DFT results

With r2SCAN+rVV10, we obtain for Pm-3m ScRh3(100) on Im-3m Nb(110) an interfacial work of separation of 5.82 J m⁻², a smallest cross-interface atomic separation of 2.51 Å and a contact potential difference of 0.26 eV.

With r2SCAN+rVV10, we obtain for I41md NbAs(101) on I41/amd ThSiO4(100) (remark: this method failed a lab check: work of separation) an interfacial work of separation of 1.50 J m⁻².

Calculations on Ir (001) on LiF (110) (rock salt type) with r2SCAN+rVV10 (remark: this method failed a lab check: a work of adhesion's change between two substrates) yield an interfacial work of separation of 0.70 J m⁻², a Wad (capped at 2γ_metal) of 0.70 J m⁻² and a Young contact angle θY of 144 deg.

With r2SCAN+rVV10, we obtain for V₂AlC (0001) on a BAs (110) substrate (remark: this method failed a lab check: work of separation) an interfacial work of separation of 3.59 J m⁻².